DFT results

[rev-vdW-DF2] elementary step Mo(NH2)I3* → MoI3* + NH2* on the Mo/N termination of β-Mo2N(001) (remark: this method puts whole depositions too far uphill; the program warned about an electronic state; close to its periodic image, so may depend on the cell's size): reaction energy with each species adsorbed separately = 0.87 eV